Simulation summary

Compound	Case	Functional	Remark	Result
bare (010) face of beta-Ga2O3	surface Ga atom (bonded to 5 O, and to O of the adsorbate; 1.6 Å below the adsorbate-free surface's top heavy atom) beside intact adsorbed acetic acid, coverage 0.73 per nm²	r2SCAN ΔSCF on r2SCAN+rVV10 geometries	its lab check passed, but had no case like this; the surface is metastable, as it has a lower form; at best metastable, as a reacted form is lower; a bond of the surface opens	Ga 2p3/2 binding energy shift relative to the substrate peak 0.04 eV; initial-state component of the Ga 2p3/2 binding energy shift with respect to the substrate line -0.03 eV; Ga 2p3/2 XPS shift due to final-state effects, measured from the substrate's own peak 0.07 eV
As2Se3 (amorphous)	reaction As-As + HF → As-F + H-As of one molecule with one As-As bond, at one 2.57 Å bond picked for a low transition state, with the attacked As bonded to 2 Se and 1 As, and the leaving As to 2 Se and 1 As at angles of 93° and 104° to the bond	transition-state theory on r2SCAN+rVV10	not checked against measurements; a learned potential made the glass; other bonds change too; the highest of 2 saddles; rough, as the saddle's unstable mode wasn't resolved; no tunnelling or back reaction	log10 prefactor (s⁻¹, incl. ZPE term, 900 °C) 12.1
a-GaZnO (Ga:Zn = 5:1)	O atom (bonded to 3 Ga; 3.79 Å from the defect) at an O vacancy (charge +2; the missing O was bonded to 3 Ga; nearest metals Ga at 2.0 Å, Ga at 2.1 Å, Ga at 2.7 Å, Ga at 2.9 Å and Ga at 3.3 Å)	r2SCAN	such values missed their lab check; a learned potential made the glass; includes a lasting rearrangement of the glass	¹⁷O quadrupole coupling C_Q (eQV_zz/h) -4.82 MHz; EFG asymmetry parameter η 0.74
single Mo adatom on the Si-terminated C11b MoSi2(112) surface	top atoms shifted to the lowest form found in the cut's own cell	r2SCAN + transition-state theory with r2SCAN vibrations	this method missed its lab check on pure metals' adatoms; a lower path may exist; may depend on the cell's size; uses lower magnetic states in which it wasn't relaxed; this form of the face wouldn't be stable in equilibrium; may not be converged with the cell's size	log10(δD_s / cm³ s⁻¹) at 100 °C along [11-1], stoichiometric crystal -59.3; log10(δD_s / cm³ s⁻¹) at 300 °C along [11-1], stoichiometric crystal -41.5; log10(δD_s / cm³ s⁻¹) at 400 °C along [11-1], stoichiometric crystal -36.5
polar o-HfO2 (Pca21) with 12.5% Y on the cation sublattice in adjacent-site clusters and 3.12% compensating vacancies on the O sublattice	stress-free, Hf28Y4O62 cell, uniform polarization reversal through the tetragonal structure	r2SCAN+rVV10	this method missed its lab check; real films switch at far lower fields	forward intrinsic coercive field (maximum-slope estimate from the switching path) 16.2 MV/cm; theoretical intrinsic coercivity from the steepest slope of the polarization-reversal path, backward 6.2 MV/cm
gas-phase adduct of Ga(C2H5)2F with HF preceding protonolysis to Ga(C2H5)F2 and C2H6	singlet	PBE0-D3(BJ)//ωB97X-D3(BJ)	not checked against measurements	298 K enthalpy referenced to the isolated reactants -49.8 kJ mol⁻¹
Re diffusion in bulk Ir	-	PBEsol	the same calculation in r2SCAN missed its lab check; not relaxed in its magnetic state	energy of substitutional Re paired with an Ir-site vacancy, relative to the lowest-energy Re state there 1.86 eV
bare bixbyite In2O3(111)	ligand transfer O* + SOBr2 → O-SOBr* + Br*, which hands Br to a top In atom (originally bonded to 5 O), 1.78 nm² cell	rev-vdW-DF2//r2SCAN+rVV10	not checked against measurements; the ligand ends on another atom	product energy relative to the isolated reactants, at the most favourable site found -2.43 eV